DFT results

Task: estimate the HSE06-D3(BJ)//r2SCAN+rVV10 result for the etch step (*Si)SiCl3 + *Ge-Cl → *Si-*Ge + SiCl4(g), where the two that stay were already bonded before the step (SiCl4 leaving, with a neighbour's Cl; once the site has reacted with 2 HCl) on dimerized Si0.5Ge0.5(100)-(2×1) with all dimer atoms singly capped by chlorine (cleaving the 2.38 Å bond of the Si initially bound to Cl (2.04, 2.04, 2.04 Å) and a second Si (2.38 Å), 1.22 nm² slab cell) (remark: includes the strain of a crowded layer; its k-points omit Γ, so the gap may be too wide; may include the relief of strain in an etched pit; one random arrangement of the alloy).
Answer: calculated gap of the thin slab with its surface states (after the step, with any gaseous product gone) 1.52 eV, highest occupied level of the slab (after the step, with any gaseous product gone, relative to vacuum) -6.48 eV and lowest unoccupied level of the slab (after the step, with any gaseous product gone, relative to vacuum) -4.96 eV

Task: estimate the HSE06-D3(BJ)//r2SCAN+rVV10 result for the reaction N-AlMeCl* + NH2 → N-AlMe(NH2)* + Cl (ligand's substitution by a radical; following N-H* + AlMe2Cl → N-AlMeCl* + CH4; the grafted Al is bonded to one N and one NH2 of the surface) on NH2/H-terminated AlN(10-10) (one NH2 per surface Al, one H per surface N) (simulation box cross-sectional area: 0.93 nm2).
Answer: calculated gap of the thin slab with its surface states (before the step) 4.94 eV, highest occupied level of the slab (before the step, relative to vacuum) -6.44 eV, lowest unoccupied level of the slab (before the step, relative to vacuum) -1.50 eV, calculated gap of the thin slab with its surface states (at the transition state) 2.58 eV, calculated gap of the thin slab with its surface states (after the step, with any gaseous product gone) 4.91 eV and highest occupied level of the slab (after the step, with any gaseous product gone, relative to vacuum) -6.00 eV